Calculated properties

strontium monosilicide in I4$_1$/acd, no. 142 by r2SCAN → density 3.43 g/cc, cohesion energy 3.66 eV per atom, electronic DOS g(E$_F$) 0.022 per eV per atom; vs experiment: SrSi (Cmcm): density 3.49 g/cm³ (X-ray)